## low-density a-InGaZnO₄ model with ρ = 5.53 g·cm⁻³, O atom (bonded to 1 In, 1 Ga and 1 Zn at 1.80 to 2.17 Å), defect-free, quenched sample 1
r²SCAN with semicore states results
remark: such values missed their lab check; a learned potential made the glass
¹⁷O quadrupolar coupling constant C_Q: 5.53 MHz